Simulation summary

B2GP-PLYP-D3(BJ)//ωB97X-D3(BJ) gives the gas-phase dissociative ionization e⁻ + MoCpMe(CO) → MoCpMe + CO⁺ + 2 e⁻ (remark: not checked against measurements; a ground state's spin is unsure) a thermochemical threshold E_th(0 K) of 15.69 eV.
ωB97M-V//ωB97X-D3(BJ) gives the gas-phase dissociative ionization e⁻ + AlCl2(Me-amd) → AlCl2 + Me-amd⁺ (rearranged) + 2 e⁻ (Me-amd: N,N'-dimethylacetamidinato) (remark: not checked against measurements) a thermochemical threshold E_th(0 K) of 13.56 eV.